We ran PET-OMat-S (machine-learned potential) on a neutral platinum vacancy (next to 4 Bi, 1 La and 3 Lu) in rhombohedral Bi₂LaLuPt₂ in R3m, #160 (24-atom supercell, referenced to the pure elements) and found that its energy of formation is 1.84 eV.

We ran PBE on a 2D sheet of CdI2-type hafnium diselenide (4-layer) and found that its EA is 5.05 eV.

We ran PBEsol on the (010) surface of RbKCu2O4 in Amm2 (9.4 Å film) and found that its γ_surf is 0.22 J m-2.

We ran PBE on the (1 1 0) surface plane of tetragonal niobium nitride in I4₁md, #109 (t_film = 7.1 Å) and found that its VBM depth below vacuum is 2.74 eV.

When orthorhombic La₃NbO₇ in Cmcm, #63 is calculated with SevenNet-0 (machine-learned potential), the formation energy per atom is -3.32 eV per atom.

When a neutral iridium vacancy in tetragonal GeIrPd in P4/nmm, #129 (24-atom supercell, referenced to the pure elements) is calculated with MACE-MPA-0 (machine-learned potential), the energy of formation is 0.10 eV.

We ran PBEsol on a 2D sheet of B₂CS and found that its a-axis length is 2.847 Å, its average nearest-neighbor distance is 1.699 Å, its vertical height h between the lowest and highest atoms is 2.692 Å and its mean separation ⟨d⟩ between sulfur and its 3 closest neighbors is 1.885 Å.

When a neutral germanium vacancy in monoclinic GeN₄Si₂ in P2₁/m, #11 (28-atom host supercell) is calculated with PBE, the mean radial displacement of the defect's first coordination shell (positive outward) is 0.095 Å and the maximum host-atom displacement is 0.147 Å.

We ran PBE on nickel at the beryllium position in antifluorite diberyllium boride (1/32 substitution) and found that its a-axis length is 4.584 Å, its mean distance between the dopant and its 4 nearest neighbours is 1.962 Å and its lattice volume change on a per-atom basis is 0.923 %.

We ran PBEsol0 on rhombohedral AlN₄Sc₂Y in R3m, #160 and found that its calculated electronic band gap is 1.78 eV.

When neutral germanium on the carbon site (next to 4 Si) in trigonal ordered Ge₀.₅Si₀.₅C in P3m1, #156 (32-atom supercell, referenced to the pure elements) is calculated with PBEsol, the energy of formation is 4.36 eV.

We ran r2SCAN on a neutral silicon vacancy (next to 1 Ge and 3 Sn) in trigonal ordered Si₀.₅Ge₀.₃₇₅Sn₀.₁₂₅ in P3m1, #156 (32-atom host supercell) and found that its DOS near EF (about ±0.4 eV) is 0.143 states/eV per atom.

When the (1 0 0) surface plane of vanadium dioxide(R) (t_film = 9.2 Å) is calculated with PBE, the DOS near EF (about ±0.2 eV) is 0.406 states/eV per atom, the spin polarization P close to the Fermi level is 97.95 % and the largest local spin magnetic moment μ_spin is 1.376 μB.

When the (1 0 0) surface plane of tetragonal CoNiPd in I4mm, #107 (t_film = 5.3 Å) is calculated with PBE, the vacuum work function is 4.57 eV.

When the (1 0 0) surface plane of tetragonal BrCl₄Cs₂ITi in I4mm, #107 (t_film = 14.8 Å) is calculated with LDA, the EA is 5.04 eV.

Measurements on MoO3 (Pnma) find an electron affinity of 6.4 eV. When a 2D sheet of epsilon-molybdenum trioxide (2-layer) is calculated with HSE06@PBE, the EA is 6.29 eV.